Simulation summary

Si_Al at the 180° (10-10) domain wall in wurtzite AlN, inversion boundary IDB* with zigzag structure, defect with q = +1, periodic wall area 93 Å² per defect by r2SCAN on r2SCAN+rVV10 geometries (remark: not checked against measurements; uncorrected for its images' field, which can attract the wall) → binding energy to the wall (positive if they attract) 0.094 eV, size of its energy difference between the two domains 0.000 eV
the first transition state in the aqueous cleavage of the Si-N bond of Si(NH2)3-NH2 (a cluster model of silicon nitride) by HF2⁻, 3 further explicit waters, etchant at 1 mol/L, associative path; at this point: Si-F forms by ωB97M-V/SMD//B3LYP-D4 → Si-N Wiberg bond order (bond to the leaving group) 0.80, intrinsic atomic orbital charge on the central Si 1.75 e, intrinsic atomic orbital charge on the leaving N -1.01 e, Si-F Wiberg bond order (forming bond) 0.17
CH3C(N)NCH2O on Cu(111) by rev-vdW-DF2 (remark: this method missed its lab check) → formation energy (against CH4(g), NH3(g), H2O(g) and H2(g)) 4.66 eV
Al6 cluster on Ta(110), no chemical reaction with the support by PBEsol (remark: the same calculation in r2SCAN+rVV10 missed its lab check) → energy of the heaped or upright form less the flat-lying form 0.37 eV
gas-phase dissociation Zr(vinyl)Cl3⁻ → Zr(vinyl)Cl2 + Cl⁻ by ωB97M-V//ωB97X-D3(BJ) (remark: not checked against measurements) → dissociation energy at 0 K 2.67 eV
zinc-blende GeSi (F-43m), Zr on Si's site, in the growth that favours it most, with chemical potentials relative to the elements of -1.99 eV for Zr and 0 eV for Si by r2SCAN with HSE06 band edges (remark: not checked against measurements) → formation energy with Fermi level at valence band top (charge 0) 3.80 eV, formation energy with Fermi level at valence band top (charge -1) 5.20 eV, formation energy with Fermi level in mid gap 3.80 eV
EI fragmentation pathway PbS + e⁻ → Pb⁺ + S + 2e⁻ (gas phase) by B2GP-PLYP-D3(BJ)//ωB97X-D3(BJ) (remark: not checked against measurements) → thermochemical threshold energy at 0 K 10.82 eV
Ge-substituted wurtzite ZnO (cation-site fraction 4.17%) with compensating cation vacancies (cation-site fraction 4.17%), relaxed lattice parameters and positions (zero stress), one Zn44Ge2O48 SQS, no configurational averaging by PBEsol (remark: not checked against measurements; the gap is narrow, which makes responses unsure) → static permittivity perpendicular to c (at fixed strain) 10.07, static permittivity along c (at fixed strain) 11.62
4H-SiC (P63mc), F on C's site next to interstitial F, 4H polytype, charge 0, on the C site with 4 Si at 1.89 Å by r2SCAN (remark: such values missed their lab check; the frozen core may make Si's shifts 10 to 20% too large) → initial-state Si 2p binding-energy shift from the perfect crystal (mean over 2 atoms 2.2 Å from the defect's centre, the 3rd highest in value of 3 sorts there) 0.59 eV, initial-state Si 2p binding-energy shift from the perfect crystal (one atom 2.2 Å from the defect's centre, the 2nd highest in value of 3 sorts there) 0.65 eV, initial-state Si 2p binding-energy shift from the perfect crystal (one atom 2.2 Å from the defect's centre, the highest in value of 3 sorts there) 0.81 eV, initial-state Si 2p binding-energy shift from the perfect crystal (one atom 3.2 Å from the defect's centre) 0.24 eV, initial-state Si 2p binding-energy shift from the perfect crystal (one atom 3.6 Å from the defect's centre) 0.08 eV
cyclo[CH(CH3)CH2CH2CH2CH2]_ads → cyclo[C(CH3)CH2CH2CH2CH2]_ads + H_ads at the iridium (111) surface by RPBE//rev-vdW-DF2 (remark: not checked against measurements) → reaction energy (each species adsorbed separately) 0.51 eV
decomposition of surface-bound H2O to surface-bound OH and H on Rh(111) with 11.9 coadsorbed O atoms per nm², A = 1.01 nm² by r2SCAN+rVV10//rev-vdW-DF2 (remark: not checked against measurements; the slab's lower magnetic state isn't used) → reaction energy (each species adsorbed separately) 1.31 eV
zinc blende AlN with B on 8.33% of the cation sites, stress-free, one quasi-random Al44B4N48 cell by HSE06 on r2SCAN+rVV10 geometries (remark: not checked against measurements) → energy relative to the wurtzite phase 60.4 meV per formula unit
the gas-phase reaction P(OEt)3 + H2O → P(OH)(OEt)2 + EtOH by PBE0-D3(BJ) (remark: not checked against measurements) → reaction enthalpy at 298 K 9.4 kJ/mol, reaction entropy at 298 K and 1 bar 28 J/(mol K)
aluminum nitride (AlN) (P63mc), knocked-on aluminum atom, wurtzite, PKA bonded to 4 N, 192-atom supercell at 0 K, recoil direction [-0.51 0.89 -0.38 -1], 42° from the direction to a bonded neighbor, impact parameter 0.5 Å with the N atom 4.3 Å ahead, single trajectory at a PKA energy of 51.4 eV by r2SCAN (remark: not checked against measurements) → energy stored in the relaxed damage 11.64 eV
amorphous phase of InGaZnO4 (270 K/ps quench), Ga atom (bonded to 5 O; to 4 O without the defect; 2.69 Å from the defect) at an O vacancy (charge 0; the missing O was bonded to 1 Ga and 2 Zn; nearest metals Ga at 1.5 Å, Zn at 1.7 Å, Zn at 1.9 Å, Ga at 2.7 Å and Ga at 2.7 Å) by r2SCAN (remark: such values missed their lab check; a learned potential made the glass; includes a lasting rearrangement of the glass) → quadrupole coupling C_Q of ⁷¹Ga -25.1 MHz, field-gradient asymmetry η 0.78
amorphous ternary oxide containing indium and gallium in a mole ratio of 1 to 2, O atom (bonded to 1 In and 2 Ga; 3.05 Å from the defect) at an O vacancy (charge 0; the missing O was bonded to 4 Ga; nearest metals Ga at 1.8 Å, Ga at 2.1 Å, Ga at 2.3 Å, Ga at 2.3 Å and Ga at 3.2 Å) by r2SCAN (remark: such values missed their lab check; a learned potential made the glass) → quadrupole coupling C_Q of ¹⁷O 5.53 MHz, field-gradient asymmetry η 0.24
amorphous ternary oxide containing indium and gallium in a mole ratio of 1 to 1, O atom (of a hydroxyl; neighbours Ga at 1.95 Å (which has 5 O), In at 2.37 Å (4 O), In at 2.39 Å (6 O); H at 0.983 Å; 0.98 Å from the defect) at interstitial H (charge -1; as a hydroxyl; nearest metals Ga at 2.5 Å, In at 2.7 Å, Ga at 2.8 Å, In at 3.1 Å and Ga at 3.3 Å) by HSE06 ΔSCF on r2SCAN geometries (remark: a learned potential made the glass; it may ionize in a larger cell; metals trap two of the electrons, and in HSE06 such forms are almost never as stable as charge +1; includes a lasting rearrangement of the glass; without the cell's charged background, about 0.2 eV higher per unit of positive charge) → core-level O 1s binding-energy shift (relative to its element's mean in the defect-free film) 0.46 eV
O-loss channel forming SOBr2⁻ in DEA to gaseous SO2Br2 by CCSD(T)//ωB97X-D3(BJ) (remark: not checked against measurements) → thermochemical threshold energy at 0 K 1.29 eV
elementary step AlCl4* → AlCl3* + Cl* at the Al/Co-terminated (110) surface of CoAl by r2SCAN+rVV10//rev-vdW-DF2 (remark: the same calculation in rev-vdW-DF2 missed its lab check; a bond is so stretched that an adsorbate may be little more than its pieces; the barrier may be too low, as DFT didn't follow the whole path; the slab's lower magnetic state isn't used) → activation barrier from the adsorbed reactant 0.24 eV
the first transition state in the aqueous cleavage of the Si-H bond of Si(OSiH3)3-H (a cluster model of silicon's native oxide) by HF with H3O⁺, 3 further explicit waters, etchant at 1 mol/L, its parts already together, associative path; at this point: Si-F forms and 2 H transfers by B3LYP-D4/C-PCM → Si-H distance (bond to the leaving group) 1.463 Å, magnitude of the imaginary frequency 174 cm-1, Si-F distance (forming bond) 2.064 Å, angle between the forming bond and the bond to the leaving group 80 degrees
Li + Cs system (two neutral atoms in free space), collision treated classically, repulsive wall only, lowest state found, as a function of relative translational energy by scalar-relativistic r2SCAN (remark: not checked against measurements) → momentum-transfer cross section (at 100 eV) 2.57 Å², momentum-transfer cross section (at 300 eV) 1.28 Å², momentum-transfer cross section (at 1000 eV) 0.528 Å², momentum-transfer cross section (at 3000 eV) 0.208 Å²
gaseous GaH3(NCMe), name: (acetonitrile)trihydridogallium by ωB97M-V//ωB97X-D3(BJ) → H 1s share of the orbital emptied by vertical ionization 66 %, Ga 4p share of the orbital emptied by vertical ionization 28 %, share of the orbital emptied by vertical ionization that lies outside the free atoms' occupied shells 4 %, root-mean-square radius of the orbital emptied by vertical ionization 1.7 Å
an O vacancy with added S near the interface of amorphous HfO2 on amorphous In2O3, 1.0 Å into the amorphous HfO2 from interface 1 by r2SCAN (remark: one site in one model; a lower structure may be missing; not checked against measurements) → passivation reaction energy (negative if exothermic) exchanging atoms with orthorhombic S8 (Fermi level at mid-gap of amorphous In2O3) -0.10 eV, passivation reaction energy (negative if exothermic) from H2S, releasing H2 (Fermi level at mid-gap of amorphous In2O3) 0.18 eV
amorphous HfO2 with 6.7 OH per 100 Å² of surface, reaction O-H* + HfCpCl3 → O-Hf(C5H5)Cl2* + HCl (HfCpCl3 = trichloro(cyclopentadienyl)hafnium) at a full inhibitor layer of (dimethylamino)trimethylsilane (bound by SiMe3(NMe2) + H* → SiC3H9* + C2H7N; 2.5 per nm²), less one molecule per cell,, supercell area of 1.19 nm² by r2SCAN+rVV10 (remark: not checked against measurements; one patch of a glass that a learned potential made) → transition-state energy (relative to the separated reactants) -0.05 eV, activation barrier (from the adsorbed state) 1.23 eV, shift of the transition-state energy by the inhibitor (inhibited less uninhibited surface, each at its best site) 1.16 eV, reaction energy (from the separated reactants to the adsorbed products) -0.27 eV, reaction energy (from the separated reactants to the separated products) -0.05 eV